Simulation summary

crystal; symmetry; theory; result
In4GaSb3N2; Imm2; GGA-PBE; volume 25.6 Å³/atom
TiSiC2; P3m1; GGA-PBE; direction-averaged hole mass mh (harmonic mean) 0.575 m_0